Calculated properties

Formula & System & Theory & Remark & Result \\
\hline
reaction of HF with Ge(OH)$_{2}$F–OSiH$_{3}$ (model compound for oxidized SiGe) that cleaves the Ge–O linkage in aqueous solution & 3 additional explicit water molecules, 1 M etchant, associative mechanism & ωB97M-V/SMD//B3LYP-D4 & this method missed its lab check; in ωB97M-V/SMD it lies below a neighboring minimum, so is no barrier from that side & TS3 Gibbs energy vs. free reactants (2 H transfers, 25 °C) 23.5 kJ/mol; free energy of the H-transfer transition state TS4 relative to the isolated reactants at 25 °C 21.3 kJ/mol \\
amorphous SiO2 with 4.1 OH per nm² & reaction O-H* + MoO2Br2 → O-MoO2Br* + HBr at a full inhibitor layer of bis(dimethylamino)dimethylsilane (bound by SiMe2(NMe2)2 + H* → SiC4H12N* + C2H7N; 2.1 per nm²), less one molecule per cell,, 1.45 nm² cell, gas at 10 Pa & transition-state theory on rev-vdW-DF2//r2SCAN+rVV10 & not checked against measurements; a higher saddle may lie on the way; an unconfirmed saddle; one patch of a glass that a learned potential made; the reference layer relaxed to a lower form; the slab has a lower form; with estimated vibrations & base-10 logarithm of the per-site net rate in s⁻¹ at 250 °C, assuming no competing reactions -2.3; base-10 logarithm of the per-site net rate in s⁻¹ at 400 °C, assuming no competing reactions -2.1; base-10 logarithm of the per-site net rate in s⁻¹ at 550 °C, assuming no competing reactions -1.9 \\
C_1 on clean GaN(10$\bar{1}$0) & - & r2SCAN+rVV10 & this method missed its lab check on barriers; the adatom is metastable, as it's lower once it enters or rearranges the surface & ΔE$_{hop}$, easy direction 2.778 eV; adatom migration barrier for hopping in the second most favourable direction 2.939 eV \\
a-In–Ga–Zn–O with cation ratio In:Ga:Zn = 1:3:2 & O atom (bonded to 3 Ga; 2.98 Å from the defect) at an O vacancy holding one H (charge +1; as H on metal; the missing O was bonded to 2 Ga and 1 Zn; nearest metals Ga at 1.9 Å, Zn at 1.9 Å, Ga at 2.4 Å, Ga at 3.7 Å and Zn at 3.9 Å) & LAK on r2SCAN geometries & such values missed their lab check; a learned potential made the glass & C_Q(¹⁷O) 5.72 MHz \\
vapor-phase InCl$_{3}$(OH$_{2}$) splitting into neutral InCl$_{3}$ and H$_{2}$O fragments & - & CCSD(T)//ωB97X-D3(BJ) & not checked against measurements & bond strength (BDE, 0 K) 0.80 eV \\
a-In–Ga–Zn–O with cation ratio In:Ga:Zn = 1:1:2 & Zn atom (bonded to 3 O at 1.92 to 2.08 Å), defect-free quenched configuration #2 & LAK on r2SCAN geometries & such values missed their lab check; a learned potential made the glass & nuclear quadrupole coupling constant C_Q of ⁶⁷Zn 31.7 MHz \\
hydrolytic silicon–silicon bond rupture facilitated by ethane-1,2-diamine in a SiH(SiH$_{3}$)$_{2}$-SiH$_{3}$ cluster representing silicon in aqueous medium & 3 additional explicit water molecules, 1 M etchant, associative mechanism & ωB97M-V/C-PCM//B3LYP-D4 & this method missed its lab check & relative Gibbs energy of the post-reaction complex (25 °C, separated reactants as zero) -28.0 kJ/mol \\
clean RuAl(110) surface & Mg atom (in C5H5Mg; bonded to 5 C, and to 2 Ru and Al of the surface) of reacted MgCp2 (split into C5H5Mg (on Al and Ru) and C5H5 (on Ru)), surface coverage 1.00 nm⁻² & r2SCAN ΔSCF on r2SCAN+rVV10 geometries & not checked against measurements; other products may be lower & core-level Mg 2p3/2 binding-energy shift (relative to Mg bonded to 10 C in gaseous MgCp2, after adding the adsorbate-free surface's work function) -2.35 eV; initial-state part of the Mg 2p3/2 shift (relative to Mg bonded to 10 C in gaseous MgCp2, after adding the adsorbate-free surface's work function) 0.27 eV; final-state (screening) part of the Mg 2p3/2 shift (relative to Mg bonded to 10 C in gaseous MgCp2, after adding the adsorbate-free surface's work function) -2.62 eV \\
SiBCN (amorphous, 8 at% H, model formula Si$_{28}$B$_{24}$N$_{54}$C$_{8}$H$_{10}$) & one H2 molecule & transition-state theory on rev-vdW-DF2 on r2SCAN+rVV10 geometries & not checked against measurements; the glass is a bond-switching model; for the intact gas, which may also react with the glass; uncertain by an order of magnitude or more; a real film may be far more permeable & base-10 logarithm of the dilute-gas permeability P in mol/(m s Pa) at 25 °C, median across 5 cells -21.9; base-10 logarithm of the dilute-gas permeability P in mol/(m s Pa) at 200 °C, median across 5 cells -18.7; base-10 logarithm of the dilute-gas permeability P in mol/(m s Pa) at 400 °C, median across 5 cells -17.0 \\
pristine W(110) compared with an amorphous Si$_{3}$N$_{4}$ surface carrying 4.3 NH$_{2}$ and 4.3 NH groups per nm² & initial uptake of tetrakis(dimethylamido)hafnium with no inhibitor, p$_{precursor}$ = 10 Pa & transition-state theory on optB88-vdW//r2SCAN+rVV10 (no better than guessing on published processes) & r2SCAN+rVV10 missed its lab check on sticking probabilities; first steps on ideal surfaces, not a film's selectivity; one patch of a glass that a learned potential made; the slab has a lower form; this approach missed its lab check on selectivity; uptake on W(110) may be too high & base-10 logarithm of the uptake rate on W(110) relative to Si$_{3}$N$_{4}$ at 150 °C 0.3; base-10 logarithm of the uptake rate on W(110) relative to Si$_{3}$N$_{4}$ at 250 °C 1.9; base-10 logarithm of the uptake rate on W(110) relative to Si$_{3}$N$_{4}$ at 350 °C 3.3 \\
Si at the Rh(111)/bilayer graphene coincidence interface & substituting on the most compressed Rh site, one solute atom per 0.81 nm², matched at 13:16 surface cells, rotated by 13.9°, graphene strained by -1.6% and -1.6% & r2SCAN+rVV10 & not checked against measurements; an idealized interface, with no sites tried inside the graphene & segregation energy relative to a substitutional site in bulk Rh (negative = favorable segregation) -0.26 eV \\
tetragonal (P42/nmc) HfO2 with Al on 6.25% of the cation sites and compensating vacancies on 1.56% of the O sites & clamped to the polar phase's (111) plane at -2% biaxial strain, in its own lowest orientation, one quasi-random Hf30Al2O63 cell & HSE06 on r2SCAN+rVV10 geometries & the same calculation in r2SCAN+rVV10 missed its lab check; the polar phase is strongly distorted; the tetragonal cell is distorted, and is tetragonal only on average & relative energy with respect to the ferroelectric Pca2_1 film -0.8 meV per formula unit \\
Ru(0001) (clean surface) & surface Ru atom (bonded to 9 Ru, and to Al of the adsorbate; level with the adsorbate-free surface's top heavy atom) beside the adsorbed product of the step AlMe3 → AlMe2* + Me*, surface coverage 0.99 nm⁻² & PBEsol ΔSCF on r2SCAN+rVV10 geometries & its lab check passed, but had no case like this; the product may have lower forms & Ru 3d5/2 XPS peak position on a Fermi-referenced binding-energy scale calibrated with one measured line 279.54 eV; ΔBE(Ru 3d5/2) vs. the substrate peak -0.45 eV \\
a-HfO$_{2}$ slab with 6.7 surface OH per nm² & H2O adsorbed on a full inhibitor layer of bis(dimethylamino)dimethylsilane (bound by SiMe2(NMe2)2 + H* → SiC4H12N* + C2H7N; 1.7 per nm²), 1.19 nm² surface unit cell, gas-phase pressure of 10 Pa & transition-state theory on ωB97M-V//r2SCAN+rVV10 & r2SCAN+rVV10 missed its lab check on layers' densities and losses; one patch of a glass that a learned potential made & log10 θ$_{eq}$ of the intact molecule at 250 °C, neglecting reactions -6.4 \\
gas-phase dissociative electron attachment e⁻ + VCl3(OEt) → VCl2(OEt) + Cl⁻ & - & ωB97M-V//ωB97X-D3(BJ) & not checked against measurements & thermochemical threshold at 0 K -0.61 eV \\
[Zn(H$_{2}$PO$_{4}$)(H$_{2}$O)$_{5}$]⁺(aq) = [Zn(HPO$_{4}$)(H$_{2}$O)$_{5}$](aq) + H⁺(aq) & ligand, in any protonation state: phosphate & PBE0-D3(BJ)/SMD//B3LYP-D4 with 12 explicit outer waters & the same calculation in ωB97M-V/SMD missed its lab check; the method's mean absolute error on like measurements is 2.2 log units & pK_a at 25 °C 0.9 \\